SrTiV2O8 (P-3m1), started as P-3m1 / DFT-PBEsol / calculated smallest direct gap 2.276 eV
BeTl₂TiTe₄ (Fmm2) / DFT-HSE06 / calculated smallest direct gap 0.770 eV
SnIBr₂ (C2/m), -3% equibiaxial strain in (001), other strain components zero / r²SCANh / calculated smallest direct gap 3.106 eV
Cd3GeO4 (P1) / PBEsol+D3(BJ) / calculated smallest direct gap 1.417 eV